First-principles data

RPBE + transition-state theory with r2SCAN vibrations gives Al3Y (P6_3/mmc) (Al-rich by 0.2 at.%) (remark: the same calculation in r2SCAN missed its lab check on diffusion in compounds; a lower path may exist) an activation energy for net-transport (non-tracer) diffusion of whole formula units in the basal plane at 300 °C of 3.30 eV, a log10 of the mass-transport (not tracer) diffusion coefficient of whole formula units in cm²/s at 100 °C in the basal plane of -46.5, a log10 of the mass-transport (not tracer) diffusion coefficient of whole formula units in cm²/s at 300 °C in the basal plane of -30.9 and a log10 of the mass-transport (not tracer) diffusion coefficient of whole formula units in cm²/s at 400 °C in the basal plane of -26.6.